Computed values

Calculations on tetragonal BaInAu$_{2}$Zn (I-4m2) with r²SCAN-L yield a formation energy from the elements of -0.5 eV per atom. Calculations on orthorhombic SrAg$_{2}$SiS$_{4}$ (I222) with r²SCAN yield a formation energy from the elements of -1.0 eV per atom. With mBEEF, we obtain for D019 Ti$_{3}$In a formation energy from the elements of -0.2 eV per atom. Calculations on rhombohedral CaMgSe$_{2}$ (R3m) with LDA yield a formation energy from the elements of -1.6 eV per atom.